First-principles data

When Si₂Al in P4/mmm (at the lattice parameters of Ga₂Al) is calculated with DFT (r2SCAN), the density of states within about 0.2 eV of the Fermi energy is 0.480 states/eV per atom, the directionally averaged bare plasma frequency is 11.62 eV, the in-plane Drude plasma frequency is 11.52 eV, the free-carrier plasma energy in the c direction is 11.82 eV, the direction-averaged ρλ is 5.310 10⁻¹⁶ Ω m² and the resistivity–mean free path product in the basal plane is 5.498 10⁻¹⁶ Ω m².